First-principles data

crystal & symmetry & method & remark & E_mix (ref. Fe2NiPd and Fe2CoPd, both Cmmm) [meV per atom] \\
\hline
Fe6Co2NiPd3 & No. 12 & LDA & doubtful: it includes the strain energy of another functional's geometry & 1.185 \\